Calculated properties

Zr₅AgIn₃ [P6₃/mcm] was studied in DFT (r2SCAN), where its spectral width of the indefinite-permittivity range equals 0.00 eV and its mean interband ε″ (800–2500 nm) equals 33.
Zr₃ZnC [Cmcm] was studied in DFT (r2SCAN), where its spectral width of the indefinite-permittivity range equals 0.00 eV and its mean interband ε″ (800–2500 nm) equals 29.
Within DFT (r2SCAN), BaPd3Pt2 [P6/mmm] is found to have a spectral width of the indefinite-permittivity range of 0.00 eV and a mean interband ε″ (800–2500 nm) of 37.
Within DFT (r2SCAN), Mg₃Cu₂Zn₇ [R3̄m] is found to have a spectral width of the indefinite-permittivity range of 0.00 eV and a mean interband ε″ (800–2500 nm) of 68.
BaNi₄Ga₆ [P6̄m2] was studied in DFT (r2SCAN), where its spectral width of the indefinite-permittivity range equals 0.00 eV and its mean interband ε″ (800–2500 nm) equals 50.
Within DFT (r2SCAN), LaMgRh₂Ga₂ [P3̄m1] is found to have a spectral width of the indefinite-permittivity range of 0.00 eV and a mean interband ε″ (800–2500 nm) of 32.
Within DFT (r2SCAN), CaCu6As4 [I4/mmm] is found to have a spectral width of the indefinite-permittivity range of 0.00 eV and a mean interband ε″ (800–2500 nm) of 20.
Within DFT (r2SCAN), Sr2Ag2Al [Fdd2] is found to have a spectral width of the indefinite-permittivity range of 0.00 eV and a mean interband ε″ (800–2500 nm) of 33.
Within DFT (r2SCAN), Ca₂Ni₃Ge₂ [Pmma] is found to have a spectral width of the indefinite-permittivity range of 0.00 eV and a mean interband ε″ (800–2500 nm) of 30.
Within DFT (r2SCAN), MnCo₂ [Cmmm] is found to have a spectral width of the indefinite-permittivity range of 0.00 eV and a mean interband ε″ (800–2500 nm) of 38.
ScAuIn₂ [I4/mmm] was studied in DFT (r2SCAN), where its spectral width of the indefinite-permittivity range equals 0.00 eV and its mean interband ε″ (800–2500 nm) equals 54.
Ni2PdGe2 [Pm] was studied in DFT (r2SCAN), where its spectral width of the indefinite-permittivity range equals 0.00 eV and its mean interband ε″ (800–2500 nm) equals 37.
Within DFT (r2SCAN), Ca₂Zn₂Al₃ [C2/m] is found to have a spectral width of the indefinite-permittivity range of 0.00 eV and a mean interband ε″ (800–2500 nm) of 34.
Within DFT (r2SCAN), Nb₂Ni₃Cu [P6₃/mmc] is found to have a spectral width of the indefinite-permittivity range of 0.00 eV and a mean interband ε″ (800–2500 nm) of 68.
Ag₂ZnGa₅ [C2/m] was studied in DFT (r2SCAN), where its spectral width of the indefinite-permittivity range equals 0.00 eV and its mean interband ε″ (800–2500 nm) equals 62.
Within DFT (r2SCAN), Mg₂Sn₃ [Imma] is found to have a spectral width of the indefinite-permittivity range of 0.00 eV and a mean interband ε″ (800–2500 nm) of 44.